Computed values

1. amorphous Ga2O3, O atom (bonded to 3 Ga; to 4 Ga without the defect; 2.79 Å from the defect) at interstitial H (charge +1; as a hydroxyl; nearest metals Ga at 2.5 Å, Ga at 2.7 Å, Ga at 2.8 Å, Ga at 2.8 Å and Ga at 2.8 Å): DFT (r2SCAN) (remark: not checked against measurements; a learned potential made the glass; without the cell's charged background, about 0.2 eV higher per unit of positive charge; with the core hole its sign may differ) initial-state chemical shift of the O 1s binding energy from its mean in the defect-free film 0.22 eV, O 1s binding energy shift without final-state effects, relative to the same atom in the absence of the defect 0.18 eV